rhombohedral TiVO3 (R-3), -1% biaxial strain parallel to (11-20) | WC | maximum spin magnetic moment on a single atom 1.798 μ_B
monoclinic NaCrO2 (sodium chromium oxide) (C2/m), [010]–[001] shear strain: +2.25% | PBE | maximum spin magnetic moment on a single atom 2.733 μ_B | ΔE vs. the undeformed cell 0.923 meV atom⁻¹ | shearing stress (τ) 1.264 GPa
cubic Na4CrF7 (F-43m) | r²SCAN | maximum spin magnetic moment on a single atom 2.880 μ_B
Sr2CoWS6 (Fm-3m), at 2 GPa | rVV10 | maximum spin magnetic moment on a single atom 0.962 μ_B
orthorhombic FeRhC (Pnma) | PBE | maximum spin magnetic moment on a single atom 1.190 μ_B
hexagonal Mn3IrAl3Sn (P-6m2), -1.6% biaxial strain parallel to (0001) | PBE | maximum spin magnetic moment on a single atom 1.877 μ_B | ΔE vs. the undeformed cell 7.817 meV atom⁻¹ | average of the two in-plane principal stresses (tension taken as positive) -5.732 GPa
rhombohedral TiCrI6 (R3) | LAK | maximum spin magnetic moment on a single atom 3.296 μ_B
monoclinic HgFeV3O10 (C2/m) | PBE+U | maximum spin magnetic moment on a single atom 3.680 μ_B
Suzuki-type Li6FeCl8 | LDA | maximum spin magnetic moment on a single atom 3.411 μ_B
monoclinic MgMnOSe (Pm), +1% biaxial strain parallel to (010) | PBEsol | maximum spin magnetic moment on a single atom 4.068 μ_B
tetragonal Ba3RuCrO7 (I4mm) | r²SCAN | maximum spin magnetic moment on a single atom 2.610 μ_B
orthorhombic K2FeGaF7 (Imma) | r²SCAN | maximum spin magnetic moment on a single atom 3.710 μ_B